With DFT-PBEsol, we obtain for cubic Lu3GaC (space group Pm-3m, #221) a V/N of 20.1 Å³/atom.